DFT results

| Formula | Symmetry | System | Method | Remark | Result |
|---|---|---|---|---|---|
| third intermediate in the aqueous cleavage of the Si-O bond of SiF3-OAl(OH)3⁻ (a cluster model of a silicate of Al) by water (helped by H3PO4) | - | 3 further explicit waters, etchant at 1 mol/L, associative path; at this point: adduct | ωB97M-V/SMD//B3LYP-D4 | - | Wiberg bond index (WBI) for the Si-O bond to the departing group 0.49; IAO charge on the central Si atom 1.95 e; IAO charge on the leaving O -0.86 e |
| monoclinic HfO2 | - | oxygen monovacancy neighboring a sulfur atom occupying an oxygen lattice site, on the O site with 3 Hf neighbours at a mean 2.08 Å and the O site with 3 Hf neighbours at a mean 2.08 Å, net spin 0 μB at charge 0 and 1 μB at charge -1, in a metastable form at charge 0 | HSE06 | one charge is never the lowest (negative U) | ΔQ in the one-dimensional configuration coordinate diagram (0/-1) 2.85 amu^½ Å; maximum atomic displacement between charge states 0 and -1 0.16 Å |
| amorphous In-Ga-Zn oxide (In:Ga:Zn = 3:1:1) | - | In atom (bonded to 5 O; to 6 O without the defect; 2.25 Å from the defect) at an O vacancy (charge +2; the missing O was bonded to 2 In and 1 Ga; nearest metals Ga at 2.1 Å, In at 2.2 Å, In at 2.3 Å, In at 3.2 Å and Zn at 3.3 Å) | LAK on r²SCAN geometries | such values missed their lab check, which had only other elements; a learned potential made the glass; includes a lasting rearrangement of the glass | ¹¹⁵In quadrupolar coupling constant C_Q -184 MHz |
| aqueous reduction [TiCl3(OH)(H2O)2] + H⁺ + e⁻ → [TiCl3(H2O)3] | - | - | PBE0-D3(BJ)/SMD//B3LYP-D4 with no outer waters | the same calculation in ωB97M-V/SMD missed its lab check; the method's mean absolute error on like measurements is 0.38 V | standard-state reduction potential referenced to SHE 0.26 V |
| GaN | - | osmium atom occupying a gallium lattice site, charge 0, spin 1/2, about Cs symmetry, nucleus: Ga with 4 N at 1.92 to 1.95 Å, 3.36 Å from the atom with the most spin, mean of 2 alike | PBEsol on HSE06 geometries | the isotropic part lacks core polarization | A_iso(⁶⁹Ga) 162 MHz; ⁶⁹Ga anisotropic hyperfine parameter b (A∥ = a + 2b) 4.59 MHz |
| MoO2F2 + BCl3 → MoO2ClF + BCl2F (gas-phase ligand exchange) | - | - | ωB97M-V//ωB97X-D3(BJ) | not checked against measurements | ΔH‡ (298 K, singlet path, vs. separated reactants) 9.2 kJ/mol |
| perovskite SrZrO3 with 1 Mg for Zr and 1 O vacancy in 8 formula units | - | lowest arrangement found, stress-free, space group P1, pseudocubic axes a ≤ b ≤ c, single domain at 0 K and fixed strain | LDA | not checked against measurements | dielectric constant along a between fields of ±1 MV/cm 31.3; field-induced polarization along a at 1 MV/cm (stiffer sense) 2.67 μC cm⁻²; ESD at 1 MV/cm along a (stiffer bias polarity) 1.33 J/cm³; induced polarization P_ind (1 MV/cm, E ∥ a, softer sense) 2.70 μC cm⁻²; energy storage density at 1 MV/cm along the a axis, in the softer sense 1.35 J/cm³ |
| Mo | Im-3m | Nb randomly substituted for Mo, 25.0 per 100 lattice sites | PBEsol | - | d_min(Nb–Nb) 2.72 Å; shortest Nb–Mo distance 2.67 Å; d_min(Mo–Mo) 2.65 Å |
| 2H-stacked MoS2 (P63/mmc) in which antimony substitutes for 1% of the sulfur atoms (impurity density 3.7×10²⁰ cm⁻³) | - | bulk layered crystal, periodic array of neutral dopants, at the undoped r2SCAN+rVV10 lattice, no spin-orbit coupling | r²SCAN on r²SCAN+rVV10 geometries | not checked against measurements | EV − EF 0.221 eV; EC − EF 1.214 eV |
| Sc2O3 glass | - | one N2 molecule, at one cell's lowest site, centred 2.19 Å from the nearest atom of the undisturbed glass, closest contact N to O 2.36 Å | PBE0-D3(BJ) on r²SCAN+rVV10 geometries | not checked against measurements; a learned potential made the glass; bonds of the glass change; for the intact gas, which may also react with the glass | solution energy E_sol (gas-phase reference, negative = bound) 1.25 eV |
| (001)-(2×1) surface of Ge, clean away from the reaction site | - | reaction SiH2Cl* → SiHCl* + H* (decomposition of an adsorbed fragment; the group's H moves to a surface Ge atom that is three or more bonds from its site, and its Si atom bonds to a surface Ge atom that is two bonds from its site) at the two atoms of one dimer (Ge-SiH2Cl and Ge-Cl), 2.56 nm² cell | r²SCAN+rVV10 | other bonds change too; the reference surface relaxed to a lower form | zero-point energy correction to the activation energy -0.08 eV |
| C on Hf's site near the interface of amorphous HfO2 on amorphous SiO2 | - | 0.1 Å into the amorphous SiO2 from interface 2, at a site bonded to 7 O | HSE06 | one site in one model; a metastable level; includes a wider rearrangement of the stack; involves a charge at which the stack's own anions bond to each other; not converged with the cell's size; its depth differs with its charge; this method missed its lab check; includes rebonding | ΔQ = (Σ mi ΔR_i²)^½ between charge states +2 and +1 33.4 amu^½ Å |
| bare Si(111), with adatoms and rest atoms (2×2) | - | O atom (bonded to H and C, and to Si of the surface) of intact adsorbed MeOH, coverage 0.65 per nm² | PBEsol ΔSCF on r²SCAN+rVV10 geometries | the real surface's full reconstruction is left out; less sure, as electrons probably drifted into a level that the hole pulls down | BE(O 1s) relative to E_vac of the surface prior to adsorption (single-line experimental calibration) 539.81 eV |
| In-doped antipolar orthorhombic Pbca HfO2 with 6.25% In on the cation sites and 1.56% charge-compensating O vacancies on the O sites | - | clamped to the polar phase's (001) plane at +2% biaxial strain, in its own lowest orientation, one quasi-random Hf30In2O63 cell | r²SCAN+rVV10 | - | effective coordination number (ECN) of In 6.3; average bond distance of In to its bonded neighbors 2.202 Å; effective coordination number (ECN) of Hf 6.7; average bond distance of Hf to its bonded neighbors 2.142 Å; effective coordination number (ECN) of O 3.4; average bond distance of O to its bonded neighbors 2.144 Å |
| Cu(dmap)2 adsorbed on Al-terminated θ-CuAl2(001) precovered with 1.6 dmap per nm² | - | 1.83 nm² cell, dmap: 1-dimethylamino-2-propoxide | RPBE//rev-vdW-DF2 | the same calculation in rev-vdW-DF2 missed its lab check on clean surfaces; the layer rearranges into a higher form than its reference, and a lower one may exist; a bond is so stretched that an adsorbate may be little more than its pieces; the clean surface was searched harder than the layer; it binds differently on the clean surface | E_ads − E_ads(clean surface), positive if weaker 1.61 eV |
| alpha-Al2O3 | R-3c | N on O's site next to Si on Al's site, charge +1, spin 1/2, about C1 symmetry, nucleus: O with 4 Al at 1.85 to 2.02 Å, 2.69 Å from the atom with the most spin | DD-PBE0 on HSE06 geometries | - | isotropic hyperfine interaction with the oxygen-17 nucleus -11.0 MHz; anisotropic ¹⁷O hyperfine coupling constant b (A∥ = a + 2b) -5.38 MHz; nuclear quadrupole coupling constant of ¹⁷O 2.41 MHz; local spin population from Voronoi analysis 0.030 electrons |
| MgO | Fm-3m | Li on Mg's site next to N on O's site, charge +3, Cs symmetry, atom: the defect's Li, with 3 O, 1 N and 3 Mg as neighbours | r2SCAN | - | largest eigenvalue of the on-site force-constant matrix (all other atoms held fixed) 11.5 eV/Å²; second-largest eigenvalue of the single-atom Hessian (all other atoms frozen) 8.29 eV/Å²; minimum principal value of the onsite force-constant tensor Φii (all other atoms clamped) 8.00 eV/Å² |
| Ru(0001), with a quarter layer of O in hcp hollows (2×2) | - | band of the antisymmetric C-H stretch of CH3 bonded to Ru (2 modes per cell) at the reacting site after the step InMe3 → InMe2* + Me*, 1.0 nm² cell | r²SCAN+rVV10 | not checked against measurements; the product may have lower forms | absolute IR intensity A per cell (E-field perpendicular to the surface) 0.1 km/mol |
| TaN | Fm-3m | - | PBEsol + non-self-consistent spin-orbit coupling on rescaled r²SCAN geometries | not checked against measurements | area-normalised bulk conductance in the ballistic limit ([011] direction, 300 K) 1.58 ×10¹⁵ S/m² |
| SiH3CH3* → SiH2CH3* + H* on the Si-terminated NiSi2(111) surface with 1.7 PF3/nm² preadsorbed | - | 1.15 nm² cell | r²SCAN+rVV10//rev-vdW-DF2 | the same calculation in rev-vdW-DF2 missed its lab check on clean surfaces' barriers; an adsorbed state may be short-lived | reverse Ea relative to isolated adsorbed products 1.76 eV |
| P-4m2 Si3Ge with 0.521% of the Si atoms replaced by P (1.9×10²⁰ cm⁻³) | - | ordered alloy, periodic array of neutral dopants, site beside 4 Si, at the undoped r2SCAN lattice, site symmetry -42m, no spin-orbit coupling | r2SCAN | not checked against measurements; another form is close in energy, and other methods may prefer it; the sampled k-points may miss some valleys | EF − EC 0.224 eV |
| Si–Ge bond oxidation in SiH2(GeH3)-GeH3 (SiGe model cluster) by aqueous HO2⁻ | - | no further explicit waters, etchant at 1 mol/L, multistep oxidation | PBE0-D3(BJ)/SMD//B3LYP-D4 | this method missed its lab check; with so few waters the separated reactants lie too high, so the etchant seems too reactive | Gibbs energy change ΔG for forming the prereaction complex from the separated reactants at 25 °C 23.8 kJ/mol; G(adduct intermediate) − G(separated reactants) at 25 °C -15.8 kJ/mol; relative Gibbs energy of TS2 at 25 °C (forming Ge–O, breaking Si–Ge and O–O, separated reactants = 0) 5.1 kJ/mol; Gibbs free energy change from the separated reactants to the product complex at 25 °C -412.2 kJ/mol |
| clean (10-10) facet of AlN | - | ordered monolayer of the thiol C11H24OS (R-SH → RS* + H*, R = 11-hydroxyundecyl, H* on a surface anion) | rev-vdW-DF2 | not checked against measurements; a small difference, which magnifies errors | differential reaction energy per molecule from 2.59 to 3.24 molecules/nm² (negative = favorable) -3.8 eV; differential reaction energy per molecule from 3.24 to 4.32 molecules/nm² (negative = favorable) -4.0 eV |
| hexagonal BN | - | beryllium atom occupying a boron lattice site neighboring a beryllium atom occupying a boron lattice site, at the measured lattice, charge -1, spin 1/2, about C2 symmetry, nucleus: B with 3 N at 1.41 to 1.47 Å, 2.86 Å from the atom with the most spin, mean of 2 alike | r²SCAN on HSE06 geometries | - | ¹¹B nuclear quadrupole coupling eQV_zz/h 3.77 MHz; local spin population from Voronoi analysis 0.003 electrons |